DFT results

r2SCAN on r2SCAN+rVV10 geometries gives one Ar atom in borophosphosilicate glass with a 3:2:14 molar ratio of boron to phosphorus to silicon (model composition Si$_{28}$B$_{6}$P$_{4}$O$_{75}$) (at one cell's bottleneck, in a ring of 5 Si, 3 B, 2 P and 10 O atoms, centred 1.95 Å from the nearest atom of the undisturbed glass, closest contact Ar to B 2.56 Å) (remark: not checked against measurements; the glass is a bond-switching model) an E$_{a}$ for permeation (highest transition state on the easiest route through the glass vs. the free gas) of 1.39 eV and a diffusion barrier (highest point on the lowest-barrier path through the glass, relative to the lowest-energy site) of 1.41 eV.
r2SCAN predicts that interstitial B in GaAl7N8 (Cm) (an ordered alloy) (remark: the spin is unsure; a lower state may be missing) has an unpaired electron count at charge +3 of 0.0, an unpaired electron count at charge +2 of 1, an unpaired electron count at charge +1 of 0.0, an unpaired electron count at charge 0 of 1, an unpaired electron count at charge -1 of 0.0 and a B local moment for q = +2 (PAW sphere) of 0.31 μ_B.
a collision-limit estimate on r2SCAN-D4//PBE0-D3(BJ) predicts that the gas-phase reaction WCl → W + Cl (remark: not checked against measurements; a ground state's spin is unsure) has an upper limit of log10 k∞ (k∞ in s⁻¹) at 200 °C of -30.7, an upper limit of log10 k∞ (k∞ in s⁻¹) at 300 °C of -22.8 and an upper limit of log10 k∞ (k∞ in s⁻¹) at 400 °C of -17.3.
RPBE ΔSCF on r2SCAN+rVV10 geometries predicts that a C atom (in C2H6AlCl; bonded to 3 H and Al, and to Ti of the surface; one of 2 alike) of reacted AlMe2Cl (inserted into a surface bond) on bare (001) surface of C54-TiSi$_{2}$ (surface coverage 0.64 nm⁻²) (remark: its lab check passed, but had no case like this; the thin slab distorts; the surface is metastable, as it has a lower form; other products may be lower) has a C 1s core-electron binding energy (CEBE) from E$_{F}$ on a scale anchored to one measured line of 284.02 eV.
LDA predicts that polar orthorhombic (Pca21) HfO2 with V on 3.12% of the cation sites and N on 1.56% of the anion sites (stress-free, one quasi-random Hf31VO63N cell, single domain, axis 1 the long one and 3 along the polarization as counted from fluorite) (remark: not checked against measurements) has an elastic constant C$_{11}$ of 403 GPa, an elastic constant C$_{22}$ of 408 GPa, an elastic constant C$_{33}$ of 395 GPa, an elastic constant C$_{23}$ of 133 GPa, an elastic constant C$_{13}$ of 122 GPa and an elastic constant C$_{12}$ of 158 GPa.
LAK ΔSCF on r2SCAN geometries gives the nearest metal to an H on metal at an O vacancy holding two H (charge +2) in a-In-Zn-O (cation ratio In:Zn = 1:3) (remark: not checked against measurements; a learned potential made the glass; without the cell's charged background, about 0.2 eV higher per unit of positive charge) a site-averaged Zn 2p CLS (4 Zn sites, site BE minus mean Zn BE in the defect-free film) of 0.47 eV, a Zn 2p BE shift vs. the defect-free film's Zn mean (lowest of 4 Zn sites) of 0.23 eV and an E$_{b}$(Zn 2p, highest of 4 Zn sites) − E$_{b}$(Zn 2p, defect-free film mean) of 0.91 eV.
r2SCAN+rVV10 predicts that Hf$_{0.5}$Zr$_{0.5}$O$_{2}$, tetragonal, S.G. P42/nmc, cation sites 3.12% Ge and 3.12% Ti (fully relaxed, single Hf$_{15}$Zr$_{15}$GeTiO$_{64}$ SQS) (remark: the cell is held, and may deform if free) has an effective phonon frequency of the polar modes of 176 cm-1.
ωB97M-V//r2SCAN+rVV10 gives the reaction benzotriazole → C6H4N3* + H* (by N-H scission) on amorphous HfO2 with 6.7 OH per nm² (1.19 nm² cell) (remark: not checked against measurements; one patch of a glass that a learned potential made) an E(adsorbed products) − E(separated reactants) of -1.55 eV.